DFT results

When an In atom (with a share of the trapped electrons; neighbours O at 2.17 and 2.26 Å; nearest metal Zn at 3.33 Å; 3.12 Å from the defect) at interstitial H (charge -1; as a hydroxyl; nearest metals Ga at 2.5 Å, Zn at 2.7 Å, In at 2.8 Å, In at 3.1 Å and In at 3.1 Å) in low-density a-InGaZnO4 (ρ = 4.75 g/cm³) is calculated with LAK on r²SCAN geometries (remark: such values missed their lab check, which had only other elements; a learned potential made the glass; metals trap two of the electrons, and in HSE06 such forms are almost never as stable as charge +1; includes a lasting rearrangement of the glass; the sign means little, as η is near 1), the quadrupole coupling C_Q of ¹¹⁵In is -316 MHz and the field-gradient asymmetry η is 0.96.
When an In atom (bonded to 5 O; 3.84 Å from the defect) at interstitial H (charge -1; as H on metal; nearest metals Zn at 1.6 Å, Zn at 2.0 Å, Ga at 2.5 Å, In at 3.2 Å and In at 3.2 Å) in amorphous In-Ga-Zn oxide (In:Ga:Zn = 4:2:3) is calculated with r2SCAN (remark: such values missed their lab check, which had only other elements; a learned potential made the glass; usually not the lowest form at this charge; the sign means little, as η is near 1), the quadrupole coupling C_Q of ¹¹⁵In is 89 MHz and the field-gradient asymmetry η is 0.93.
When an In atom (bonded to 6 O at 2.08 to 2.33 Å) in amorphous oxide with a metal composition of In:Ga:Zn = 10:1:1 (defect-free, quenched sample 1) is calculated with r²SCAN with semicore states (remark: such values missed their lab check, which had only other elements; a learned potential made the glass), the quadrupole coupling C_Q of ¹¹⁵In is -255 MHz.
We ran HSE06 on r²SCAN geometries on an In atom (bonded to 5 O and 1 H; to 6 O without the defect; 2.29 Å from the defect) at an O vacancy holding two H (charge 0; as two H on metals; the missing O was bonded to 4 In; nearest metals In at 2.0 Å, In at 2.2 Å, In at 2.3 Å, In at 2.6 Å and In at 3.7 Å) in In2O3 (amorphous) (remark: such values missed their lab check, which had only other elements; a learned potential made the glass) and found that its quadrupole coupling C_Q of ¹¹⁵In is 279 MHz.
When an In atom (bonded to 5 O; 2.57 Å from the defect) at interstitial H (charge +1; as a hydroxyl; nearest metals Zn at 2.3 Å, Zn at 2.3 Å, In at 2.6 Å, In at 2.9 Å and In at 3.0 Å) in amorphous oxide with a metal composition of In:Ga:Zn = 3:1:2 is calculated with HSE06 on r²SCAN geometries (remark: such values missed their lab check, which had only other elements; a learned potential made the glass), the quadrupole coupling C_Q of ¹¹⁵In is 272 MHz.
We ran HSE06 on r²SCAN geometries on an In atom (bonded to 5 O; 3.95 Å from the defect) at interstitial H (charge -1; as H on metal; nearest metals Zn at 1.6 Å, In at 2.0 Å, In at 2.4 Å, Zn at 2.8 Å and Ga at 3.7 Å) in amorphous In-Ga-Zn oxide (In:Ga:Zn = 2:1:1) (remark: such values missed their lab check, which had only other elements; a learned potential made the glass; usually not the lowest form at this charge; includes a lasting rearrangement of the glass; the sign means little, as η is near 1) and found that its quadrupole coupling C_Q of ¹¹⁵In is 176 MHz.